Calculated properties

compound & case & theory & remark & result \\
\hline
a Ge dangling bond (backed by two Ge and one O) near the interface of Al2O3 on Ge(001) & 0.3 Å into the Ge from interface 2, the lower (001) face of Ge against Al2O3, total charge +1, reaction: Ge-H + H on an anion → bare Ge + H2 & r²SCAN & one path at one site in one model; not checked against measurements & IS energy vs. isolated DB⁰ + H$_{2}$(g) + h⁺ at the Ge VBM -0.71 eV; transition-state energy relative to the isolated neutral dangling bond, gas-phase H$_{2}$ and a hole at the Ge valence-band maximum 0.56 eV; ΔE of the final state (reference: dangling bond alone at q = 0, free H$_{2}$, one hole at the Ge VBM) 0.36 eV \\
dangling bond on a germanium atom with two Ge and one O nearest neighbors, in the vicinity of the GeO$_{2}$/Ge(001) interface & 0.9 Å into the Ge from interface 1, total charge +1, reaction: Ge-H + H in a bond of the channel → bare Ge + H2 & HISS & one path at one site in one model; not checked against measurements & IS energy vs. isolated DB⁰ + H$_{2}$(g) + h⁺ at the Ge VBM -0.03 eV; ΔE of the final state (reference: dangling bond alone at q = 0, free H$_{2}$, one hole at the Ge VBM) 0.08 eV \\